crystal  space group  case  theory  minimum optical phonon frequency ω_min at the Γ point (imaginary modes negative) [cm⁻¹]
Au₂AgCuIn₂  P4̄m2, no. 115  -  r²SCAN  49.14
Ir5Si  Cmmm  on the lattice of Co5Si  PET-OMat-S (machine-learned potential)  180.7
VSeCl  C2/m, no. 12  -  rVV10  94.69
BaCdPt₂Ga  I4̄m2, no. 119  -  HSE  57.57